PET-MAD-S 1.6 (machine-learned potential) gives ScGaCaN2 in R3m an E_f of -1.2 eV per atom.

SevenNet-0 (machine-learned potential) gives Ga3TiN4 in Pm-3m an E_f of -0.4 eV per atom.

revTPSS predicts that ordered In0.625Ga0.375 in Pmmm (remark: doubtful: it includes the strain energy of another functional's geometry) has an E_f of 0.0 eV per atom.

DFT-PBEsol predicts that RbLiTa2O6 in R32 has an E_f of -2.6 eV per atom.